SnSi5C6 (space group P3m1), +0.75% biaxial strain in the (0001) plane
functional: PBE
lattice constant a: 3.200 Å
lattice constant c: 15.65 Å
density: 3.962 g/cm³
mean distance to the nearest neighbour: 1.910 Å
shortest distance from C to its first shell of neighbours: 1.858 Å
longest distance from C to its first shell of neighbours: 2.067 Å